We ran rev-vdW-DF2 on the reaction Ir(hfac)(CO)2* + O* → Ir(CO)2* + CF3C(O)2CHC(CF3)O* on Ir(211) precovered with 5.5 O per nm² (1.82 nm² cell, hfac: hexafluoroacetylacetonate) (remark: this method missed its lab check on clean surfaces' barriers; the layer rearranges into a higher form than its reference, and a lower one may exist; the barrier may be too high, as the path starts above the reactants' lowest state; the search may have missed a lower arrangement of the layer; the barrier may be too low, as DFT didn't follow the whole path; DFT didn't follow the whole path) and found that its ETS − EIS, with the reactants adsorbed separately as the initial state is 1.27 eV.
When the reaction Hf(N(CH3)2)3N* + H* → Hf(N(CH3)2)2N* + HN(CH3)2* on Hf/N-terminated HfN(100) is calculated with RPBE//rev-vdW-DF2 (remark: a much lower path may exist), the ETS − EIS, with the reactants adsorbed separately as the initial state is 2.28 eV.
We ran RPBE//rev-vdW-DF2 on the reaction RuCl4* + H* → RuCl3* + HCl* on Ru(0001) precovered with 11.8 H per nm² (1.02 nm² cell) (remark: the barrier may be too high, as the path starts above the reactants' lowest state; the barrier may be too low, as DFT didn't follow the whole path; DFT didn't follow the whole path) and found that its ETS − EIS, with the reactants adsorbed separately as the initial state is 1.90 eV.
When the reaction CH3* + O* → CH2* + OH* on Rh(100) is calculated with r²SCAN+rVV10//rev-vdW-DF2 (remark: the same calculation in rev-vdW-DF2 missed its lab check), the ETS − EIS, with the reactants adsorbed separately as the initial state is 1.05 eV.
When the reaction Cu(CH3)* + H* → Cu* + CH4* on Al/Cu-terminated η2-CuAl(001) (axes b < c < a) is calculated with optB88-vdW//rev-vdW-DF2 (remark: the same calculation in rev-vdW-DF2 missed its lab check; a lower minimum lies just before the saddle), the ETS − EIS, with the reactants adsorbed separately as the initial state is 1.20 eV.
We ran RPBE//rev-vdW-DF2 on the reaction SiH4* + Br* → SiH3* + HBr* on Mo/Si-terminated tetragonal MoSi2(110) and found that its ETS − EIS, with the reactants adsorbed separately as the initial state is 1.22 eV.
When the step Zr(CH3)Br3* + H* -> ZrBr3* + CH4* over Al-terminated D0₂₃ ZrAl3(110) is calculated with r²SCAN+rVV10//rev-vdW-DF2 (remark: the same calculation in rev-vdW-DF2 missed its lab check), the ETS − EIS, with the reactants adsorbed separately as the initial state is 1.04 eV.
We ran RPBE//rev-vdW-DF2 on the reaction MoCl4* + SiI3* → MoCl3* + SiClI3* on the Si-terminated Mo5Si3(110) surface (remark: a bond is so stretched that an adsorbate may be little more than its pieces; close to its periodic image, so may depend on the cell's size; the barrier may be far too high, as the path may not begin at the reactant's lowest pose; the path may not begin at the reactant's pose; only an estimate, as no saddle converged; further bonds break past the saddle) and found that its ETS − EIS, with the reactants adsorbed separately as the initial state is 1.78 eV.